First-principles data

Crystal; System; Functional; sum of In atomic spin populations [electrons]; sum of O atomic spin populations [electrons]; sum of Os atomic spin populations [electrons]
cubic indium oxide; Os_In defect, charge +3, spin 1, on the In site with 6 O at a mean 2.19 Å, about C2 symmetry; HSE06 hybrid DFT; 0.05; 0.65; 1.31